DFT results

CsAcPdO3 in C2/m was studied in r2SCAN shifted to the HSE06 gap, where its theoretical absorption edge offset above E_g equals 1.17 eV, its direct-transition absorption onset at α = 10 × 10⁴ cm⁻¹ equals 3.35 eV, its α_direct at λ = 589 nm equals 0.00 per μm and its photovoltaic efficiency limit of a 0.5 μm film from direct optical transitions equals 2.9 %.